DFT results

Formula; Method; Remark; Result
melt-quenched amorphous Si–Ca–Al–O–N (27.2 at.% Si, 10.9 at.% Ca, 3.8 at.% Al, 32.6 at.% O and 25.6 at.% N); r2SCAN; a learned potential made the glass; static dielectric constant 9.29
melt-quenched amorphous Ga11.7Zn11.3Hf9.4Si6.6O60.9; r2SCAN+rVV10; a learned potential made the glass; "density 5.926 g/cm³; Young's modulus 103 GPa; mean coordination of the cations 4.88; mean bond length 1.952 Å; formation energy -2.56 eV/atom"
melt-quenched amorphous Hf17.2Al11.7La7.7O63.4; r2SCAN with HSE06's shift; a learned potential made the glass; "computed Tauc gap 5.64 eV; refractive index at 633 nm 1.961"
melt-quenched amorphous SnSiSe (atomic ratio Sn:Si:Se = 12:36:52); r2SCAN; a learned potential made the glass; static dielectric constant 13.0
amorphous As21Ge20P15Te44; r2SCAN with HSE06's shift; "a learned potential made the glass; this method failed a lab check: Tauc gap, between like materials"; computed Tauc gap 0.511 eV
amorphous Ge46Ga12As11Se31; r2SCAN with HSE06's shift; "a learned potential made the glass; this method failed a lab check: Tauc gap, between like materials"; computed Tauc gap 0.683 eV
melt-quenched amorphous W4.2Te27.8O68.1; r2SCAN with HSE06's shift; a learned potential made the glass; "computed Tauc gap 3.53 eV; refractive index at 633 nm 2.208"
a-FeCoHfB (atomic ratio Fe:Co:Hf:B = 62:7:7:24); r2SCAN; a learned potential made the glass; "density 8.298 g/cm³; mean bond length 2.479 Å; formation energy -0.0532 eV/atom"
melt-quenched amorphous Al15.2Hf14.4Mg9.4O61; r2SCAN with HSE06's shift; a learned potential made the glass; "computed Tauc gap 5.66 eV; refractive index at 633 nm 1.870"
melt-quenched amorphous Hf22.4La6.5Ti5.5O65.6; r2SCAN+rVV10; a learned potential made the glass; "density 7.985 g/cm³; Young's modulus 129 GPa; mean coordination of the cations 6.49; mean bond length 2.176 Å; formation energy -3.69 eV/atom"
melt-quenched amorphous Si18B12Ge5.3O64.7; r2SCAN+rVV10; a learned potential made the glass; "density 2.332 g/cm³; Young's modulus 42.8 GPa; mean coordination of the cations 3.66; mean bond length 1.572 Å; formation energy -2.62 eV/atom"
melt-quenched amorphous Hf13.9Si11.8Al9.1O65.2; r2SCAN+rVV10; a learned potential made the glass; "density 5.425 g/cm³; Young's modulus 110 GPa; mean coordination of the cations 4.94; mean bond length 1.897 Å; formation energy -3.31 eV/atom"
melt-quenched amorphous GaTeS (atomic ratio Ga:Te:S = 10:85:5); r2SCAN+rVV10; a learned potential made the glass; "density 5.508 g/cm³; Young's modulus 20.6 GPa; mean coordination 2.49; mean bond length 2.744 Å; formation energy -0.0111 eV/atom"
melt-quenched amorphous Hf–Y–La–O–N (18.9 at.% Hf, 13 at.% Y, 10.1 at.% La, 29 at.% O and 29 at.% N); r2SCAN with HSE06's shift; a learned potential made the glass; "computed Tauc gap 3.07 eV; refractive index at 633 nm 2.389"
melt-quenched amorphous Si24Ca14.1O62; r2SCAN with HSE06's shift; a learned potential made the glass; "computed Tauc gap 6.54 eV; refractive index at 633 nm 1.599"
amorphous Ti37La32Zr31 oxide; r2SCAN; a learned potential made the glass; static dielectric constant 24.0
melt-quenched amorphous SbSe (atomic ratio Sb:Se = 56:44); r2SCAN with HSE06's shift; "a learned potential made the glass; this method failed a lab check: Tauc gap, between like materials"; computed Tauc gap 0.783 eV
melt-quenched amorphous Si–O–N (36.9 at.% Si, 41.6 at.% O and 21.5 at.% N); r2SCAN; a learned potential made the glass; static dielectric constant 5.02
melt-quenched amorphous GeTe (atomic ratio Ge:Te = 33:67); r2SCAN+D3; a learned potential made the glass; formation energy 0.0520 eV/atom
a-FeTaP (atomic ratio Fe:Ta:P = 69:11:20); r2SCAN; a learned potential made the glass; "density 8.628 g/cm³; mean coordination 12.3; mean bond length 2.610 Å; formation energy -0.140 eV/atom"
melt-quenched amorphous GeSbSe (atomic ratio Ge:Sb:Se = 27:22:51); HSE06; a learned potential made the glass; computed gap without tail states 1.74 eV
amorphous As27Ge8Te65; r2SCAN+D3; a learned potential made the glass; formation energy 0.0934 eV/atom
amorphous Zn41Sn30Si29 oxide; r2SCAN with HSE06's shift; a learned potential made the glass; refractive index at 633 nm 1.849
melt-quenched amorphous Zr20.1Ta11.3O68.6; r2SCAN+rVV10; a learned potential made the glass; "density 6.533 g/cm³; Young's modulus 119 GPa; mean coordination of the cations 6.35; mean bond length 2.083 Å; formation energy -3.42 eV/atom"